Computed values

r2SCAN+rVV10 run on orthorhombic K₂NaGaSb₂ (Ibam, #72) finished: electron density of states mass = 1.5 m_e, effective density of conduction states at 300 K = 4.5e+19 per cm³, distance to the next conduction band = 1.20 eV, hole mass = 0.94 m_e, hole density of states mass = 1.4 m_e, effective density of valence states at 300 K = 4.1e+19 per cm³